Computed values

Q: What does DFT (r2SCAN) give for GaAl<sub>6</sub>NAs<sub>6</sub> (Cm)?
A: The E<sub>form</sub> is -0.6 eV atom⁻¹.

Task: estimate the HSE06@PBE result for Ba<sub>2</sub>ZnWO<sub>6</sub> (barium zinc tungsten oxide) (Fm-3m).
Answer: calculated smallest direct gap 4.937 eV